RPBE//r2SCAN+rVV10 run on H-saturated Si(001)-(2×1) with in-plane strain εxx = εyy = −3.0%, neutral Sn atom on Si's site, 2.22 nm² cell (remark: r2SCAN+rVV10 missed its lab check) finished: segregation energy from the ninth atomic layer to the sixth atomic layer (negative if favourable) = -0.03 eV